First-principles data

| Formula | Symmetry | System | Method | Result | lab value |
|---|---|---|---|---|---|
| PtCuSn2 | - | (10-10)-oriented slab, about 11 Å thick, with silicon in place of the outermost tin | LDA | work function 4.97 eV | - |
| Hf3Ti3N4O6 | Amm2, No. 38 | Cl dopant on an O site (next to 4 Ti), 16.7% Cl doping | LDA | net spin moment of the cell 1 μB; largest spin moment on one atom 0.455 μB | - |
| SnO2 | P42/nmc | - | r²SCAN | calculated smallest direct gap 1.402 eV | SnO2 (rutile, P42/mnm): band gap = 3.7 eV |
| Al8Sb3As3Bi2 | Fmm2, No. 42 | - | PET-OMAD-S (machine-learned potential) | transverse speed of sound in a polycrystal 2.450 km/s; elastic Debye temperature 270.0 K | - |
| Pb4GeSeTe4 | R3m | - | PET-OMat-S (machine-learned potential) | formation energy -0.35 eV/atom | - |
| Na3Cl2Br | P-6m2, No. 187 | - | GGA-PBE | volume 24.7 Å³/atom | - |
| BiSbSeTe2 | P2/m, No. 10 | - | PET-OMat-S+D3(BJ) (machine-learned potential) | formation energy -0.25 eV/atom | - |
| NiTi2(111) surface | Fm-3m, No. 225 | 6.7-Å-thick slab | PET-OMat-S (machine-learned potential) | surface energy 1.26 J/m2 | - |